r2SCAN+rVV10 gives a surface Ir atom (bonded to 9 Ir, and to B of the adsorbate; 0.1 Å above the adsorbate-free surface's top heavy atom) beside reacted BMe3 (split into C2H6B (on Ir) and CH3 (on Ir)) on bare Ir(111) surface (coverage 0.98 per nm²) (remark: other products may be lower) a shortest Ir–Ir bond length of 2.70 Å, a longest Ir-Ir bond distance of 2.76 Å and an iridium–boron bond distance to the adsorbate of 2.17 Å.